Calculated properties

formula & symmetry & theory & remark & magnetic moment [μB/atom] \\
\hline
triclinic Zn$_{13}$CrO$_{14}$ & P1 & PBEsol & - & 0.0 \\
orthorhombic LaHfTi$_2$Ta$_3$N$_{10}$ & Amm2 & r2SCAN & - & 0.0 \\
triclinic GdBeBO$_4$ & P1 & r2SCAN & the magnetic order is undecided & 0.0 \\
rhombohedral NaAgCl$_2$ & R-3m & r2SCAN & - & 0.0 \\